First-principles data

formula & symmetry & functional & shear modulus G [GPa] & E-modulus [GPa] \\
\hline
LiRuGe & Cmcm & DFT-r2SCAN & 75 & 190 \\
ScInS$_2$ & P6$_3$/mmc & DFT-r2SCAN & 31 & 77 \\
MnTiN$_2$ & P3m1 & DFT-r2SCAN & 76 & 202 \\
Ti$_{17}$CrO$_3$ & R3m & DFT-PBEsol & 49 & 131 \\